compound, space group, system, method, density of states within about 0.2 eV of the Fermi level [states/eV per atom]
Zr2TiSe3Te3, P3m1, at 3 GPa, rev-vdW-DF2, 0.339
cubic V3Co, Pm-3n, -, HISS, 0.256